DFT results

| compound | space group | method | heat of formation [eV atom⁻¹] |
|---|---|---|---|
| Si2Se3S | C2 | r2SCAN+rVV10 | -0.56 |
| rhombohedral ordered In0.75Ga0.25Te | R3m | r2SCAN+rVV10 | -0.42 |